DFT results

At the DFT-r2SCAN level, an O atom (bonded to 1 In and 2 Ga at 1.86 to 2.10 Å) in amorphous indium gallium zinc oxide with an atomic ratio of In:Ga:Zn = 2:3:1 (defect-free, melt-quenched sample 3) (remark: such values missed their lab check; a learned potential made the glass) shows a ¹⁷O quadrupolar coupling constant C_Q of 4.05 MHz and an electric-field-gradient (EFG) asymmetry η of 0.29.